DFT results

| crystal | symmetry | system | method | calculated band gap Eg [eV] |
|---|---|---|---|---|
| calcium hafnium sulfide (CaHfS3) | Pnma | (100) surface, 3.5 Å film | HSE | 1.43 |